{"formula": "the gas-phase dissociative ionization e⁻ + AlH3(PMe3) → AlH3 + PMe3⁺ + 2 e⁻", "xc": "CCSD(T)//ωB97X-D3(BJ)", "remark": "not checked against measurements", "thermochemical threshold energy at 0 K [eV]": 8.94}
{"formula": "CsCl-type NiAl(110) with one surface Al vacancy per cell", "case": "surface cell area 93 Å²", "xc": "r2SCAN + Boltzmann transport", "remark": "this method missed its lab check on pure metals", "diffuseness 1 - p of electron scattering (share of drift momentum lost, 0 if specular)": 0.498, "added resistivity times thickness per surface of a thick film (averaged over current directions) [μΩ cm nm]": 6.90, "added resistivity times thickness per surface of a thick film (current along [001]) [μΩ cm nm]": 5.35, "added resistivity times thickness per surface of a thick film (current along [1-10]) [μΩ cm nm]": 8.44, "diffuse-scattering cross-section per defect [Å²]": 27.2, "rise in resistivity times thickness over the clean surface's, scaled to one defect per nm² [μΩ cm nm]": 3.77}
{"formula": "amorphous TiO2 with 4.1 OH per nm²", "case": "reaction O-H* + Ru(tmm)(CO)3 → O-Ru(CO)3(tmm·H)* (Ru(tmm)(CO)3 = tricarbonyl(trimethylenemethane)ruthenium) at a full inhibitor layer of bis(dimethylamino)dimethylsilane (bound by SiMe2(NMe2)2 + H* → SiC4H12N* + C2H7N; 2.0 per nm²), less one molecule per cell,, 1.46 nm² cell, gas at 10 Pa", "xc": "transition-state theory on rev-vdW-DF2//r2SCAN+rVV10", "remark": "not checked against measurements; one patch of a glass that a learned potential made; with estimated vibrations", "Arrhenius activation energy of the reaction from the adsorbed state (250 °C) [eV]": 1.04, "log10 of the rate constant of the reaction from the adsorbed state in s⁻¹ (250 °C)": 2.8, "log10 of the reverse rate constant in s⁻¹ (250 °C)": 3.3, "log10 of the forward rate per site in s⁻¹, ignoring the reverse reaction (250 °C)": -5.8}
{"formula": "underdense amorphous InGaZnO4 of density 4.75 g/cm³", "case": "In atom (bonded to 5 O; 3.60 Å from the defect) at an O vacancy holding one H (charge +1; as H on metal; the missing O was bonded to 2 Ga and 1 Zn; nearest metals Zn at 2.0 Å, Ga at 2.5 Å, Ga at 3.3 Å, In at 3.6 Å and In at 3.7 Å)", "xc": "r²SCAN", "remark": "such values missed their lab check, which had only other elements; a learned potential made the glass; includes a lasting rearrangement of the glass", "quadrupole coupling C_Q of ¹¹⁵In [MHz]": 88, "field-gradient asymmetry η": 0.61}
{"formula": "a-In–Ga–Zn–O with cation ratio In:Ga:Zn = 1:4:1", "case": "O atom (bonded to 1 In and 2 Ga; 3.21 Å from the defect) at an O vacancy (charge 0; the missing O was bonded to 1 In and 2 Ga; nearest metals Ga at 1.3 Å, Ga at 1.7 Å, In at 2.5 Å, Ga at 3.1 Å and Ga at 3.4 Å)", "xc": "r²SCAN", "remark": "such values missed their lab check; a learned potential made the glass", "quadrupole coupling C_Q of ¹⁷O [MHz]": 5.37, "field-gradient asymmetry η": 0.14}
{"formula": "the reaction CC(CF3)O* → CF3CO* + C* on Ru(0001)", "xc": "harmonic transition-state theory on rev-vdW-DF2", "remark": "this method missed its lab check on barriers", "log10 of the forward rate constant in s⁻¹ (200 °C)": 7.0, "log10 of the forward rate constant in s⁻¹ (300 °C)": 8.0, "log10 of the forward rate constant in s⁻¹ (400 °C)": 8.7, "log10 of the backward rate constant in s⁻¹ (300 °C, per site at unit coverages)": 6.6}
{"formula": "zinc-blende gallium(III) antimonide", "case": "Mg-for-Ga substitution", "xc": "DD-RSH-CAM + a hydrogenic model with r2SCAN's band mass", "remark": "an unsure finite-size correction; spin-orbit coupling matters here, and is left out; this method missed its lab check", "transition level above valence band (0/-1) [eV]": 0.02, "transition level below conduction band (0/-1) [eV]": 1.00}
{"formula": "α-cristobalite SiO2(101) with 4.9 Si-CH3 per nm²", "case": "etch step (*O)3Si(CH3) + HCl(g) → (*O)3SiCl + CH4(g) (HCl replacing CH3), 1.63 nm² cell", "xc": "r2SCAN+rVV10", "highest occupied level of the slab (after the step, with any gaseous product gone, relative to vacuum) [eV]": -7.53, "lowest unoccupied level of the slab (after the step, with any gaseous product gone, relative to vacuum) [eV]": -0.76, "change in the cell's outward dipole (after the step, with any gaseous product gone, from the surface before the step) [e Å]": -0.21}
{"formula": "wet-chemical step in which aqueous HF2⁻ breaks the Si-Br bond on post-halogen-etch silicon (modeled as the cluster SiH(SiH3)2-Br)", "case": "3 additional explicit water molecules, 1 M etchant, associative mechanism", "xc": "LC-ωPBE-D3(BJ)/SMD//B3LYP-D4", "remark": "this method missed its lab check; the change with temperature is unreliable", "log10 of the Eyring rate per bond in s⁻¹ (80 °C, 1 mol/L of etchant)": 2.8}
{"formula": "t-phase ZrO2 (P42/nmc) with 6.25% La (cation-site basis) and 1.56% compensating O vacancies (O-site basis)", "case": "coherent with the (111) plane of the polar phase at -3% biaxial strain, in its own most stable orientation, one SQS supercell (Zr30La2O63)", "xc": "r2SCAN+rVV10", "remark": "the tetragonal cell is distorted, and is tetragonal only on average", "effective coordination number of La": 7.1, "mean bond length of La [Å]": 2.429, "effective coordination number of Zr": 6.2, "mean bond length of Zr [Å]": 2.130, "effective coordination number of O": 3.1, "mean bond length of O [Å]": 2.140}
{"formula": "gas-phase ion-pair formation e⁻ + AlMe(AsH3) → Al(AsH3)⁺ + CH3⁻ + e⁻", "xc": "PBE0-D3(BJ)//ωB97X-D3(BJ)", "remark": "not checked against measurements", "thermochemical threshold energy at 0 K [eV]": 8.36}
{"formula": "the reaction SiH2OH* → SiHOH* + H* on Si-terminated Mo5Si3(110)", "xc": "RPBE//rev-vdW-DF2", "activation barrier from the adsorbed reactant [eV]": 0.55}
{"formula": "surface reaction SiH3SiH2SiH2_ads → SiH2SiH2_ads + SiH3_ads on Mo3Si(110), Si termination", "xc": "RPBE//rev-vdW-DF2", "remark": "an adsorbate has partly split", "activation barrier from the adsorbed reactant [eV]": 0.29}
{"formula": "Cu substituting for Si at the Σ5 (310)[001] symmetric tilt grain boundary in fluorite CoSi2", "case": "one solute atom per 0.89 nm²", "xc": "r²SCAN", "remark": "not checked against measurements; the host has moments that may be an artifact; the fracture surfaces are metastable", "Rice-Wang change in the work of separation per solute atom (negative if embrittling) (solute at its most stable site on either fracture surface) [eV]": -0.27, "change in the work of separation per area (solute at its most stable site on either fracture surface) [J/m²]": -0.05, "free-surface segregation energy from a substitutional site in bulk CoSi2 (negative if bound) (solute at its most stable site on either fracture surface) [eV]": -1.54}
{"formula": "amorphous InZnO_x (In/Zn = 1/1)", "case": "O atom (bonded to 3 In and 1 Zn; 3.30 Å from the defect) at an O vacancy (charge 0; the missing O was bonded to 2 In and 2 Zn; nearest metals Zn at 1.6 Å, In at 2.0 Å, Zn at 2.1 Å, In at 2.3 Å and Zn at 3.4 Å)", "xc": "r²SCAN", "remark": "such values missed their lab check; a learned potential made the glass; it may ionize in a larger cell", "quadrupole coupling C_Q of ¹⁷O [MHz]": -1.97, "field-gradient asymmetry η": 0.65}
{"formula": "exchange reaction NbF5(g) + SiH2I2(g) → NbF4I(g) + SiH2FI(g)", "xc": "ωB97X-D3(BJ)", "reaction entropy at 298 K and 1 bar [J/(mol K)]": 14.8, "zero-point contribution to the reaction enthalpy [kJ/mol]": 1.1}